Mn2Ni2N (manganese nickel nitride) in I4/mmm, #139 was studied in PBE, where its D_calc equals 7.46 g/cc, its E_hull (compound itself excluded from the hull) equals 6 meV/atom, its atomisation energy per atom equals 4.71 eV/atom and its Fermi-level density of states equals 0.48 per eV per atom.

B2EuF2O3 in Pnc2, #30 was studied in r2SCAN, where its D_calc equals 5.55 g/cc, its E_hull (compound itself excluded from the hull) equals 61 meV/atom and its atomisation energy per atom equals 6.18 eV/atom.

AgCuNiF6 in Pc was studied in r²SCAN+U, where its D_calc equals 5.12 g/cc and its Fermi-level density of states equals 0.109 per eV per atom.

BNaSe2 in Pmna, #53 was studied in r2SCAN, where its D_calc equals 3.06 g/cc and its atomisation energy per atom equals 3.70 eV/atom.